BaLi2SiSTe2Se in #8 was studied in r²SCAN, where its bulk modulus B0 equals 31 GPa.

Within HISS, neutral C in an interstitial position (C_i) in Zn3Zr12Hf in #123 (32-atom simulation cell) is found to have a density of states within about 0.4 eV of the Fermi energy of 0.714 states/eV per atom.

Within PBEsol, AuLa3S6 in #2 is found to have a calculated largest spacing between adjacent energy levels near the Fermi level of 0.966 eV and a calculated energy gap between occupied and unoccupied states of 0.966 eV.

Ga3Cu4Ca2Si in #115 was studied in SOGGA (remark: doubtful: it includes the strain energy of another functional's geometry), where its formation enthalpy equals -0.3 eV atom⁻¹.

Within PBEsol, a (001) slab of VHfO4 (approximately 10 Å in thickness, {110}-oriented in the parent tetragonal frame, sulfur in place of the outermost oxygen) is found to have a nearest-neighbor distance averaged over all atoms of 1.989 Å, a geometric thickness (center to center of the outermost atoms) of 10.82 Å and a nearest-neighbour distance from a substitution site to the rest of the slab of 2.480 Å.

Mo3TiTe8 in #25 was studied in r2SCAN+rVV10+SOC, where its density of states within about 0.4 eV of the Fermi energy equals 0.435 states/eV per atom.

Within PBEsol, the (11-20) surface of ordered CdSe0.75Te0.25 in #160 (10.9 Å slab) is found to have a surface energy γ of 0.3 J/m^2.

The (100) surface of ordered Mg0.2Cd0.4Hg0.4Se in #119 (6.5 Å slab) was studied in mTASK, where its VBM depth below vacuum equals 5.5 eV.

Within r²SCAN, a neutral Al vacancy (V_Al) (site 1 of 2) in ordered In0.625Ga0.125Al0.25As in #6 (32-atom cell, μi = μi(pure element)) is found to have a formation energy E_f of 4.2 eV.

Within PBEsol, the (110) surface of ZrSc3 in #123 (11.3 Å slab) is found to have a work function of 3.1 eV.

Within OFR2, a substitutional Zn impurity at the Si site (Zn_Si) in CsCl-type CoSi in #221 (1 out of 16) (remark: doubtful: it includes the strain energy of another functional's geometry) is found to have a substitution energy of -0.5 eV.

Within r2SCAN+D4, the (010) surface of Na2TlAs in P21/m (6.8 Å film) is found to have a conduction band minimum below the vacuum level of 2.7 eV.

Within r²SCAN, the (110) surface of AuTaHf2 in #123 (9.5 Å slab) is found to have a nearest-neighbor distance averaged over all atoms of 2.813 Å, a separation of the film's two opposite outermost atomic planes of 7.125 Å and a shortest interatomic distance of 2.761 Å.

The (110) surface of Nb5S2 in #139 (7.1 Å slab) was studied in r²SCAN, where its calculated energy gap equals 0.0 eV.

The (111) surface of Al2Ir6B in #225 (13.6 Å slab) was studied in r²SCAN, where its work function equals 5.4 eV.

VCr in Imma was studied in r²SCAN, where its a-axis length equals 2.893 Å, its unit-cell parameter b equals 4.022 Å, its lattice parameter c equals 8.359 Å, its mass density equals 7.030 g/cc, its nearest-neighbor distance averaged over all atoms equals 2.467 Å and its shortest interatomic distance equals 2.455 Å.

Neutral antisite Ta on the Mo sublattice (Ta_Mo) (next to 3 C and 3 N) in Mo2Ta2CN3 in #156 (32-atom cell, μi = μi(pure element)) was studied in SevenNet-0 (machine-learned potential) (remark: doubtful: the cells may differ in a second way, such as a distortion that only some of them made, so their differences needn't come from the stated change), where its formation energy E_f equals -0.9 eV.

Within PBEsol, the (010) surface of RuSb in #62 (3.8 Å slab) is found to have a nearest-neighbor distance averaged over all atoms of 2.575 Å, a separation of the film's two opposite outermost atomic planes of 2.720 Å and a shortest interatomic distance of 2.575 Å.

Within HSE12s, Al3GaIn2YN7 in #8 (remark: doubtful: it includes the strain energy of another functional's geometry) is found to have a ΔE_mix vs. Cm In3GaAl3N7 and Cm Y3GaAl3N7 of -2.983 meV per atom.

S substituting for N in Zr2TiMo3N6 in P312 (1 in 18) was studied in GAM (remark: doubtful: the cells may differ in a second way, such as a distortion that only some of them made, so their differences needn't come from the stated change), where its density of states within about 0.4 eV of the Fermi energy equals 0.356 states/eV per atom.

Within r2SCAN+SOC, a neutral Ir vacancy (V_Ir) (site 4 of 5) in ordered Hf0.75Ti0.25Ir3 in #123 (32-atom cell, μi = μi(pure element)) (remark: doubtful: it includes the strain energy of another functional's geometry) is found to have a formation energy E_f of 2.8 eV.

A neutral C vacancy (V_C) in Ti2Hf4CN5 in #156 (48-atom cell, μi = μi(pure element)) was studied in r2SCAN+SOC (remark: doubtful: it includes the strain energy of another functional's geometry), where its formation energy E_f equals 2.3 eV.

NbTiO4 in #51 was studied in r²SCAN, where its average volume per atom equals 18 Å^3/atom.

A substitutional As impurity at the Te site (As_Te) (next to 3 Hf) in a sheet of TiHf2Se2Te4 (1 out of 12) was studied in r²SCAN, where its density of states within about 0.4 eV of the Fermi energy equals 0.188 states/eV per atom.